At the r2SCAN level, Y₂MnSi (Amm2, no. 38) shows an abs. cross section per particle volume (small sphere in water, 400–700 nm) of 18 μm²/μm³ and an abs. cross section per particle volume (small sphere in water, 700–1350 nm) of 5.1 μm²/μm³.
According to r2SCAN, YTiSn (P4/nmm) has an abs. cross section per particle volume (small sphere in water, 400–700 nm) of 17 μm²/μm³ and an abs. cross section per particle volume (small sphere in water, 700–1350 nm) of 5.2 μm²/μm³.
According to r²SCAN+rVV10, La₄SnBiTe₂ (P2/m, no. 10) has an abs. cross section per particle volume (small sphere in water, 400–700 nm) of 13 μm²/μm³ and an abs. cross section per particle volume (small sphere in water, 700–1350 nm) of 5.5 μm²/μm³.
At the r2SCAN level, PdCu₃Ga₈ (Pm-3m, no. 221) shows an abs. cross section per particle volume (small sphere in water, 400–700 nm) of 9.8 μm²/μm³ and an abs. cross section per particle volume (small sphere in water, 700–1350 nm) of 2.6 μm²/μm³.
According to r2SCAN, CoNi₄Zn (P4/mmm, no. 123) has an abs. cross section per particle volume (small sphere in water, 400–700 nm) of 15 μm²/μm³ and an abs. cross section per particle volume (small sphere in water, 700–1350 nm) of 3.4 μm²/μm³.
At the r2SCAN level, MgNb₃S₆ (P6₃22, no. 182) shows an abs. cross section per particle volume (small sphere in water, 400–700 nm) of 5.6 μm²/μm³ and an abs. cross section per particle volume (small sphere in water, 700–1350 nm) of 0.79 μm²/μm³.
According to r2SCAN, Gd₂PtAl₆Si₄ (R-3m, no. 166) has an abs. cross section per particle volume (small sphere in water, 400–700 nm) of 12 μm²/μm³ and an abs. cross section per particle volume (small sphere in water, 700–1350 nm) of 5.3 μm²/μm³.
According to r2SCAN, Ti6ZnSe2 (P-62m) has an abs. cross section per particle volume (small sphere in water, 400–700 nm) of 14 μm²/μm³ and an abs. cross section per particle volume (small sphere in water, 700–1350 nm) of 4.0 μm²/μm³.
According to r²SCAN+rVV10, Ra₃Nb₂S₇ (I4/mmm, no. 139) has an abs. cross section per particle volume (small sphere in water, 400–700 nm) of 9.2 μm²/μm³ and an abs. cross section per particle volume (small sphere in water, 700–1350 nm) of 15 μm²/μm³.
At the r2SCAN level, YAu₂Zn₄ (P4₂/mnm, no. 136) shows an abs. cross section per particle volume (small sphere in water, 400–700 nm) of 15 μm²/μm³ and an abs. cross section per particle volume (small sphere in water, 700–1350 nm) of 4.0 μm²/μm³.
At the r2SCAN level, Y₂NiPtGa₄ (Amm2, no. 38) shows an abs. cross section per particle volume (small sphere in water, 400–700 nm) of 15 μm²/μm³ and an abs. cross section per particle volume (small sphere in water, 700–1350 nm) of 5.4 μm²/μm³.
According to r2SCAN, Nb2BeB (Amm2) has an abs. cross section per particle volume (small sphere in water, 400–700 nm) of 13 μm²/μm³ and an abs. cross section per particle volume (small sphere in water, 700–1350 nm) of 5.6 μm²/μm³.
According to r²SCAN+rVV10, BiZr₂Se₆ (C2/m, no. 12) has an abs. cross section per particle volume (small sphere in water, 400–700 nm) of 11 μm²/μm³ and an abs. cross section per particle volume (small sphere in water, 700–1350 nm) of 3.9 μm²/μm³.
According to r2SCAN, K₂URuO₆ (Fm-3m, no. 225) has an abs. cross section per particle volume (small sphere in water, 400–700 nm) of 11 μm²/μm³ and an abs. cross section per particle volume (small sphere in water, 700–1350 nm) of 4.5 μm²/μm³.
According to r2SCAN, SrY₂S₃ (Immm, no. 71) has an abs. cross section per particle volume (small sphere in water, 400–700 nm) of 43 μm²/μm³ and an abs. cross section per particle volume (small sphere in water, 700–1350 nm) of 13 μm²/μm³.
According to r2SCAN, Ca₂NiZn₂ (Ibam, no. 72) has an abs. cross section per particle volume (small sphere in water, 400–700 nm) of 29 μm²/μm³ and an abs. cross section per particle volume (small sphere in water, 700–1350 nm) of 6.3 μm²/μm³.
According to r2SCAN, PtAuAl₄ (P4/mmm, no. 123) has an abs. cross section per particle volume (small sphere in water, 400–700 nm) of 39 μm²/μm³ and an abs. cross section per particle volume (small sphere in water, 700–1350 nm) of 1.4 μm²/μm³.
At the r2SCAN level, Ba₂AgGe₃ (Fmmm, no. 69) shows an abs. cross section per particle volume (small sphere in water, 400–700 nm) of 13 μm²/μm³ and an abs. cross section per particle volume (small sphere in water, 700–1350 nm) of 5.4 μm²/μm³.
At the r2SCAN level, ordered ZrSb₀.₅As₀.₅ (P6₃/mmc, no. 194) shows an abs. cross section per particle volume (small sphere in water, 400–700 nm) of 14 μm²/μm³ and an abs. cross section per particle volume (small sphere in water, 700–1350 nm) of 5.9 μm²/μm³.
According to r2SCAN, Ni2PtZn (I4/mmm) has an abs. cross section per particle volume (small sphere in water, 400–700 nm) of 17 μm²/μm³ and an abs. cross section per particle volume (small sphere in water, 700–1350 nm) of 3.6 μm²/μm³.
According to r²SCAN+rVV10, ordered InSb₀.₂₅As₀.₇₅ (P-43m, no. 215) has an abs. cross section per particle volume (small sphere in water, 400–700 nm) of 8.1 μm²/μm³ and an abs. cross section per particle volume (small sphere in water, 700–1350 nm) of 1.4 μm²/μm³.
According to r2SCAN, LaMgAg₂Au₄ (R-3m, no. 166) has an abs. cross section per particle volume (small sphere in water, 400–700 nm) of 22 μm²/μm³ and an abs. cross section per particle volume (small sphere in water, 700–1350 nm) of 4.0 μm²/μm³.
At the r2SCAN level, V₅Re₄ (I4/mmm, no. 139) shows an abs. cross section per particle volume (small sphere in water, 400–700 nm) of 8.5 μm²/μm³ and an abs. cross section per particle volume (small sphere in water, 700–1350 nm) of 4.5 μm²/μm³.
At the r2SCAN level, Mg3In7 (C2/m) shows an abs. cross section per particle volume (small sphere in water, 400–700 nm) of 3.8 μm²/μm³ and an abs. cross section per particle volume (small sphere in water, 700–1350 nm) of 1.0 μm²/μm³.
At the r2SCAN level, Ba₃Sn₉Bi₂ (Immm, no. 71) shows an abs. cross section per particle volume (small sphere in water, 400–700 nm) of 12 μm²/μm³ and an abs. cross section per particle volume (small sphere in water, 700–1350 nm) of 3.7 μm²/μm³.
According to r²SCAN+rVV10, Y₆SbTe₃S₂ (C2/m, no. 12) has an abs. cross section per particle volume (small sphere in water, 400–700 nm) of 21 μm²/μm³ and an abs. cross section per particle volume (small sphere in water, 700–1350 nm) of 11 μm²/μm³.
At the r2SCAN level, Mg₃Rh₃Ga (Cmmm, no. 65) shows an abs. cross section per particle volume (small sphere in water, 400–700 nm) of 21 μm²/μm³ and an abs. cross section per particle volume (small sphere in water, 700–1350 nm) of 7.5 μm²/μm³.
At the r2SCAN level, Hf₂Zn₃In₃ (Pmmm, no. 47) shows an abs. cross section per particle volume (small sphere in water, 400–700 nm) of 10 μm²/μm³ and an abs. cross section per particle volume (small sphere in water, 700–1350 nm) of 5.7 μm²/μm³.
At the r2SCAN level, CaLa₃Cu₄ (P4/mmm, no. 123) shows an abs. cross section per particle volume (small sphere in water, 400–700 nm) of 24 μm²/μm³ and an abs. cross section per particle volume (small sphere in water, 700–1350 nm) of 7.7 μm²/μm³.
At the r²SCAN+rVV10 level, LaRhSb (I41md) shows an abs. cross section per particle volume (small sphere in water, 400–700 nm) of 19 μm²/μm³ and an abs. cross section per particle volume (small sphere in water, 700–1350 nm) of 5.1 μm²/μm³.
At the r2SCAN level, CeRu₃Si₂ (P6/mmm, no. 191) shows an abs. cross section per particle volume (small sphere in water, 400–700 nm) of 15 μm²/μm³ and an abs. cross section per particle volume (small sphere in water, 700–1350 nm) of 4.4 μm²/μm³.
At the r2SCAN level, BaPtAl₄Ge₂ (R-3m, no. 166) shows an abs. cross section per particle volume (small sphere in water, 400–700 nm) of 15 μm²/μm³ and an abs. cross section per particle volume (small sphere in water, 700–1350 nm) of 7.3 μm²/μm³.